Calculated properties

When tetragonal Rb₂PdH₂ (I4/mmm) is calculated with DFT-LDA, the V/N is 21.2 Å³ per atom. When wolframite-type MgWO₄ (P2/c) is calculated with PET-OMAD-S (machine-learned potential), the shear modulus (VRH average) is 60.87 GPa, the polycrystalline Young's modulus (Hill) is 159.5 GPa, the Poisson's ratio (Hill) is 0.310, the isotropic aggregate VP is 5.678 km s⁻¹, the shear sound speed (polycrystalline) is 2.977 km s⁻¹ and the Debye characteristic temperature from elastic data is 446.2 K. When CsLi2SeCl (I4mm) is calculated with SCAN+rVV10, the theoretical smallest direct gap is 3.891 eV. We ran DFT (PBEsol) on orthorhombic In₃GaSb₄ (Pmm2) and found that its theoretical bandgap is 0.00 eV. We ran optB86b-vdW on IrRhZnGa (F-43m) (-3% biaxial strain in the (110) plane) and found that its DOS within ~0.2 eV of EF is 0.246 states/eV per atom, its average vF is 8.962 10⁵ m/s, its elastic strain energy is 33.61 meV atom⁻¹ and its avg. in-plane stress (+ = tension) is -13.89 GPa. When monoclinic Ag₂Te₂Se (C2/m) ([100]–[010] shear strain: +3.6%) is calculated with optB88-vdW, the DOS within ~0.2 eV of EF is 0.618 states/eV per atom, the elastic strain energy is 0.125 meV atom⁻¹ and the stress in shear is 0.085 GPa. We ran DFT (PBEsol) on TaRuRhAl (I-4m2) (remark: without LO-TO splitting) and found that its highest phonon wavenumber at q = 0 (without LO–TO splitting) is 307 cm-1. We ran rSCAN on tetragonal SiSe₂ (I4̄2d) and found that its theoretical bandgap is 2.82 eV. As measured, SiSe2 (phase not stated) has a band gap of 2.4 eV. We ran r2SCAN+rVV10 on cubic Al₃Pb (Pm3̄m) and found that its theoretical bandgap is 0.00 eV. We ran PET-MAD-S 1.6 (machine-learned potential) on Ti3Cu (Pm-3n) and found that its shear modulus (VRH average) is 58.46 GPa, its polycrystalline Young's modulus (Hill) is 150.9 GPa, its elastic stiffness c11 is 200.8 GPa, its elastic stiffness c12 is 80.20 GPa, its elastic stiffness c44 is 57.27 GPa and its Poisson's ratio (Hill) is 0.291. We ran HSE06 hybrid DFT on tetragonal WPt₃Cu₂ (P4/mmm) and found that its E_f is -0.26 eV/atom. We ran PBEsol on HSE06 bands+SOC on tetragonal Ga₃AlP₄ (P4̄m2) ((001)-plane biaxial strain: +0.75%) (remark: doubtful) and found that its isotropic average of the electron mobility at T = 300 K is 355.5 cm²/Vs, its average electron mobility in the strained plane at 300 K is 508.8 cm²/Vs, its μe,⊥(300 K) along the strain-plane normal is 48.88 cm²/Vs, its hole mobility μh at 300 K (averaged over directions) is 245.7 cm²/Vs, its 300 K average hole mobility in the plane of the applied strain is 229.1 cm²/Vs and its out-of-plane hole mobility at 300 K (normal to the strain plane) is 278.9 cm²/Vs. We ran HSE06 hybrid DFT on monoclinic TiVSi₂C₄ (Pm) and found that its E_f is -0.07 eV/atom. We ran r2SCAN meta-GGA on tetragonal MnFe₂Ni (I4/mmm) ((001)-plane biaxial strain: +2%) (remark: doubtful: it relaxed to a cell whose proportions differ from the given one's by over 8%) and found that its lowest zone-centre optic mode frequency (negative when imaginary) is 173.3 cm-1. We ran HSE06 hybrid DFT on CdIn2PbO6 (R-3) and found that its theoretical bandgap is 1.43 eV. We ran DFT (PBEsol) on ScAsS3Se (P1) (remark: without LO-TO splitting) and found that its highest phonon wavenumber at q = 0 (without LO–TO splitting) is 429 cm-1.